First-principles data

r²SCAN predicts that AgCuSe₂ (space group C2/m) has an absorptance averaged over the solar spectrum in the opaque limit of 49 %, a visible transmittance T_vis at a film thickness of 10 nm of 44 %, a width of the hyperbolic region of 0.50 eV and a mean ε2 over 800–2500 nm (interband only, no Drude term) of 24.

r²SCAN predicts that CuIrPdS₄ (space group Imma) has an absorptance averaged over the solar spectrum in the opaque limit of 58 %, a visible transmittance T_vis at a film thickness of 10 nm of 42 %, a width of the hyperbolic region of 0.00 eV and a mean ε2 over 800–2500 nm (interband only, no Drude term) of 16.